* Sc₂GaF₉ (space group P-3m1): LDA (remark: doubtful: it includes the strain energy of another functional's geometry) ΔH_mix relative to ScF₃ (Pm-3m) and GaF₃ (Pm-3m) -12.49 meV/atom